DFT results

rev-vdW-DF2 gives a 2D sheet of 2H-vanadium(IV) sulfide (2 layers) a cleaving energy of 0.4 J m-2.
rVV10 gives a 2D sheet of cadmium diiodide (space group P3̄m1) (4 layers) a cleaving energy of 0.3 J m-2.
r2SCAN+D3(BJ) gives a sheet of HfBiTe (space group R-3m) (3 layers) a cleaving energy of 0.4 J m-2.
r2SCAN+rVV10 gives a 2D sheet of Nb₂MnS₆ (space group C2/m) (1 layer) (remark: not the ground state) a cleaving energy of 0.3 J m-2.
HSE06+D3 predicts that a 2D sheet of magnesium metagermanate (space group P2₁/m) (1 layer) has a cleaving energy of 0.4 J m-2.
r2SCAN+D3(BJ) predicts that a 2D sheet of WNb₂S₄Se₂ (space group Cm) (2 layers) has a cleaving energy of 0.5 J m-2.
PET-OMAD-S+D3(BJ) (machine-learned potential) predicts that a sheet of Pb2CdI6 (space group P-31m) (1 layer) has a cleaving energy of 0.3 J m-2.
r2SCAN+D3(BJ) gives a sheet of Cu2SnBr6 (space group R-3) (4 layers) a cleaving energy of 0.3 J m-2.